| Crystal | Space group | Case | Method | Result |
|---|---|---|---|---|
| rhombohedral Na1 P1 S1 Se1 | R3m | - | PET-OMAD-S+D3(BJ) (machine-learned potential) | elastic constant C44 34.59 GPa; Poisson's ratio (Hill average) 0.238; longitudinal speed of sound in a polycrystal 5.357 km/s; transverse speed of sound in a polycrystal 3.140 km/s; elastic Debye temperature 390.0 K |
| tetragonal manganese iridium nickel nitride Mn6IrNiN2 | P4/mmm | 10 GPa | PBE | density of states within about 0.2 eV of the Fermi level 1.101 states/eV per atom |